{"formula": "Ta substitution for Si at the Σ11 (113)[1-10] symmetric tilt GB in fluorite CoSi2", "case": "solute on the roomiest Si site, 0.94 nm² of boundary per solute atom", "xc": "r²SCAN", "remark": "not checked against measurements", "segregation energy from a substitutional site in bulk CoSi2 (negative if bound) [eV]": 0.47}